First-principles data

heavily Bi-doped Si₃Ge (P-4m2) with 3.12% substitution on the Ge sublattice (3.8×10²⁰ cm⁻³), ordered alloy, periodic dopants in charge state q = 0, undoped lattice parameters from r2SCAN, w/o SOC by HSE06 on r2SCAN geometries (remark: this method missed its lab check) => optical effective mass along c (undoped host with as many electrons in rigid bands) 0.350 m_e, optical effective mass perpendicular to c (undoped host with as many electrons in rigid bands) 0.470 m_e
2H-MoS₂ (space group P63/mmc) with Re replacing 4.17% of the Mo atoms (7.7×10²⁰ cm⁻³), layered bulk, periodic dopants (q = 0), undoped r2SCAN+rVV10 cell, w/o SOC by TASK on r2SCAN+rVV10 geometries (remark: the same calculation in HSE06 missed its lab check) => optical effective mass along c (undoped host with as many electrons in rigid bands) 4.69 m_e, optical effective mass perpendicular to c (undoped host with as many electrons in rigid bands) 0.528 m_e
C-doped InN (P63mc, 6.25% of In sites substituted, 2.0×10²¹ cm⁻³), q = 0 dopants in a periodic supercell, undoped-host r2SCAN lattice parameters, site symmetry Cs, scalar-relativistic by TASK on r2SCAN geometries (remark: the same calculation in HSE06 missed its lab check; the host is distorted throughout the cell) => optical effective mass along c (undoped host with as many electrons in rigid bands) 0.498 m_e, optical effective mass perpendicular to c (undoped host with as many electrons in rigid bands) 0.539 m_e
rutile GeO2 (P42/mnm) with H on 2.08% of the O sites (1.5×10²¹ cm⁻³), periodic array of neutral dopants, at the undoped r2SCAN lattice, no spin-orbit coupling by TASK on r2SCAN geometries (remark: the same calculation in HSE06 missed its lab check; dopant states pin the Fermi level, so the carrier count is an estimate) => optical effective mass along c (undoped host with as many electrons in rigid bands) 0.351 m_e, optical effective mass perpendicular to c (undoped host with as many electrons in rigid bands) 0.433 m_e
GaAlAs2 (P-4m2) with Mg on 3.12% of the Al sites (3.4×10²⁰ cm⁻³), ordered alloy, periodic array of neutral dopants, at the undoped r2SCAN lattice, no spin-orbit coupling by r²SCAN (remark: the same calculation in HSE06 missed its lab check) => optical effective mass along c (undoped host with as many holes in rigid bands) 0.465 m_e, optical effective mass perpendicular to c (undoped host with as many holes in rigid bands) 0.469 m_e
heavily Zn-doped Si₃Ge (P-4m2) with 6.25% substitution on the Ge sublattice (7.5×10²⁰ cm⁻³), ordered alloy, periodic dopants in charge state q = 0, undoped lattice parameters from r2SCAN, w/o SOC by HSE06 on r2SCAN geometries (remark: this method missed its lab check) => optical effective mass along c (undoped host with as many holes in rigid bands) 0.374 m_e, optical effective mass perpendicular to c (undoped host with as many holes in rigid bands) 0.375 m_e